Calculations on a Te-on-I substitution (site 3 of 4) in HgI2Cl [P1, no. 1] (substitution level 1/16) with HISS yield a calculated widest gap near the Fermi level of 1.857 eV, a calculated gap between filled and empty levels of 1.857 eV, a net spin moment of the cell of 1 μB and a largest spin moment on one atom of 0.447 μB.

Calculations on a Fe-on-Ru substitution in MnRu2As [Fm-3m, no. 225] (substitution level 1/16) with SevenNet-l3i5 (machine-learned potential) yield a substitution energy of 0.74 eV.